Simulation summary

Formula, Symmetry, Case, Method, Remark, Result
In₂CdSe₂Te₂, "C2, monoclinic", -, PBEsol+D3(BJ), -, volume 30 Å³ per atom
PtSSe, -, isolated sheet, PBE, doubtful, electron affinity 4.1 eV
BaFCl, "P4/nmm, tetragonal", -, PBEsol, without LO-TO splitting, highest optical phonon frequency at Γ 283 cm⁻¹
wurtzite GaAs, -, -, AM05, -, wavenumber of the lowest-lying optical phonon at the Brillouin zone centre (negative if imaginary) 55.77 cm⁻¹
MnCdSe₂, "Cm, monoclinic", under biaxial strain of +0.8% in the (010) plane, PET-OMat-S (machine-learned potential), -, volume 28 Å³ per atom
Ir₃TiO₈, "Cmmm, orthorhombic", -, SevenNet-0 (machine-learned potential), -, compression modulus 246 GPa
orthorhombic ZnSiN2, Pna21, -, LDA, -, conduction-band effective mass 0.38 m_e
MoWN₂, "P3̄m1, trigonal", -, LDA, -, calculated bandgap 0.0 eV
HfCrN2, P-6m2, -, r²SCAN, -, average band velocity magnitude at EF 1.662 10⁵ m/s
PbSiGe₂, "P3m1, trigonal", -, LDA, -, elastic stiffness constant C33 143.0 GPa; elastic stiffness constant C44 32.38 GPa
CaPbZr2O6, P4mm, -, PBEsol, doubtful, harmonic mean of the directional hole effective masses 1.039 m_e
VRb₃Se₄, "I4̄2m, tetragonal", -, PBE, -, calculated bandgap 1.3 eV
alpha-Ti₃C₂Si, -, -, PW91, -, density of states N(E) averaged over approximately EF ± 0.4 eV 0.308 states/eV per atom
MnP-type WP, -, under biaxial strain of +0.75% in the (001) plane, PBE, -, density of states N(E) averaged over approximately EF ± 0.2 eV 0.422 states/eV per atom; strain energy per atom 1.437 meV atom⁻¹; mean biaxial stress (tension positive) 2.178 GPa
V2CSi, R-3m, -, revTPSS, -, density of states N(E) averaged over approximately EF ± 0.2 eV 0.960 states/eV per atom; average band velocity magnitude at EF 2.827 10⁵ m/s
GaSb, -, under biaxial strain of +0.8% in the (110) plane, revPBE, doubtful, mean biaxial stress (tension positive) 0.712 GPa
Zn₂NaKF₆, "Fm3̄m, cubic", uniaxial strain ∥ [001]: +3%, SevenNet-l3i5 (machine-learned potential), -, strain energy per atom 3.621 meV atom⁻¹; uniaxial tensile stress (negative in compression) 2.720 GPa
Mg₂GeZnO₄, "Amm2, orthorhombic", -, HSE06, -, calculated min. direct gap 2.880 eV
LiMnRhO4, Imma, +1% uniaxial strain along [100], PET-OMat-S (machine-learned potential), -, volume 11 Å³ per atom
AlB₃N₂As₂, "Pmm2, orthorhombic", -, rev-vdW-DF2, -, formation enthalpy 0.0 eV per atom
breathing pyrochlore Cr₄GaCuS₈, -, "[111] axis strained by +2%, remaining dimensions unchanged", PBE, -, ⟨dNN⟩ 2.351 Å; distance from chromium to the closest atom in its first coordination shell 2.380 Å; maximum first-shell Cr–neighbour separation r_max 2.460 Å
Cs2Pb2Cl3Br3, P-4m2, +3% biaxial strain in the (001) plane, PBEsol, -, conduction-band effective mass 0.27 m_e
ZnSiO₃, "Imm2, orthorhombic", "(100)-plane biaxial strain: +2.4%, cell clamped out of plane", MACE-MPA-0 (machine-learned potential), -, strain energy per atom 13.58 meV atom⁻¹; mean biaxial stress (tension positive) 9.145 GPa
TiZrSrBaO₆, "Pmm2, orthorhombic", under biaxial strain of +1.5% in the (001) plane, PBEsol, doubtful, harmonic mean of the directional hole effective masses 1.500 m_e